{"formula": "elementary step SiH4(ads) + Cl(ads) → SiH3(ads) + HCl(ads) on tetragonal MoSi2(112) (Si termination) precovered with 8.1 Cl nm⁻²", "case": "1.24 nm² cell", "xc": "optB88-vdW//rev-vdW-DF2", "remark": "the same calculation in rev-vdW-DF2 missed its lab check on clean surfaces' barriers; the layer has a lower arrangement that the search missed; the barrier may be too high, as the path starts above the reactants' lowest state; the surface itself rearranges; the layer rearranges into a higher form than its reference, and a lower one may exist; may include a further rebuilding of the surface", "ETS(covered) − ETS(clean), both relative to the gas phase [eV]": 1.82}
{"formula": "reaction Ir(EtCp)(cod)* + O* → Ir(cyclo[C(CHCH3)CHCHCHCH])(cod)* + OH* on Ir(211) precovered with 7.7 O per nm²", "case": "1.82 nm² cell, cod: 1,5-cyclooctadiene", "xc": "r2SCAN+rVV10//rev-vdW-DF2", "remark": "the same calculation in rev-vdW-DF2 missed its lab check on clean surfaces' barriers; the clean surface was searched harder than the layer; it binds differently on the clean surface; the clean surface's cell may differ in width", "ETS(covered) − ETS(clean), both relative to the gas phase [eV]": 2.59}
{"formula": "the reaction Si2H6* + Cl* → SiH3SiH2* + HCl* on Si-terminated CoSi2(111) precovered with 9.0 Cl per nm²", "case": "1.12 nm² cell", "xc": "r2SCAN+rVV10//rev-vdW-DF2", "remark": "the same calculation in rev-vdW-DF2 missed its lab check on clean surfaces' barriers; the barrier may be too high, as the path starts above the reactants' lowest state; the surface itself rearranges; the layer rearranges into a higher form than its reference, and a lower one may exist; may include a further rebuilding of the surface; it binds differently on the clean surface", "ETS(covered) − ETS(clean), both relative to the gas phase [eV]": 2.76}
{"formula": "the reaction Cu(dmap)2* → Cu(dmap)* + dmap* on Al-terminated θ-CuAl2(001) precovered with 21.9 Cu per nm²", "case": "1.83 nm² cell, dmap: 1-dimethylamino-2-propoxide", "xc": "RPBE//rev-vdW-DF2", "remark": "the layer has a lower arrangement that the search missed; the saddle has no imaginary mode on a rigid slab; the layer rearranges into a lower form than its reference; the layer is metastable; the clean surface was searched harder than the layer; the clean surface's value is doubtful", "ETS(covered) − ETS(clean), both relative to the gas phase [eV]": 1.02}
{"formula": "adsorbed CH3CH2OH → adsorbed CH2CH2OH + adsorbed H on Ru(0001) bearing 1.9 adsorbed chd per nm²", "case": "1.59 nm² cell, chd: 1,3-cyclohexadiene", "xc": "r2SCAN+rVV10//rev-vdW-DF2", "remark": "the same calculation in rev-vdW-DF2 missed its lab check on clean surfaces' barriers; the clean surface's cell may differ in width", "ETS(covered) − ETS(clean), both relative to the gas phase [eV]": 0.51}
{"formula": "surface reaction SiH3N(CH3)2* → N(CH3)2* + SiH3* over Si-terminated C54-phase TiSi2(111) pre-covered by 5.9 I atoms per square nanometre", "case": "1.36 nm² cell", "xc": "r2SCAN+rVV10//rev-vdW-DF2", "remark": "the same calculation in rev-vdW-DF2 missed its lab check on clean surfaces' barriers; the layer has a lower arrangement that the search missed; the surface itself rearranges; it binds differently on the clean surface; the clean surface's value is doubtful", "ETS(covered) − ETS(clean), both relative to the gas phase [eV]": 0.84}
{"formula": "bond cleavage in CH3OH* yielding CH2OH* and H* on the (110) facet of Mo after preadsorption of 2.3 C5H4Et per nm²", "case": "1.75 nm² cell", "xc": "rev-vdW-DF2", "remark": "this method missed its lab check on clean surfaces' barriers; it binds differently on the clean surface; the clean surface's cell may differ in width", "ETS(covered) − ETS(clean), both relative to the gas phase [eV]": 0.42}
{"formula": "the reaction CH3CH2OH* → CH3CHOH* + H* on Rh(111) precovered with 1.3 hfac per nm²", "case": "1.57 nm² cell, hfac: hexafluoroacetylacetonate", "xc": "optB88-vdW//rev-vdW-DF2", "remark": "the same calculation in rev-vdW-DF2 missed its lab check on clean surfaces' barriers; the clean surface's cell may differ in width", "ETS(covered) − ETS(clean), both relative to the gas phase [eV]": -0.36}